r²SCAN gives a stack of pseudomorphic Ge on Si0.25Ge0.75(001) (IF1) (remark: the same calculation in HSE06 missed its lab check) a valence band offset (VBM of Ge less that of Si0.25Ge0.75) of 0.22 eV.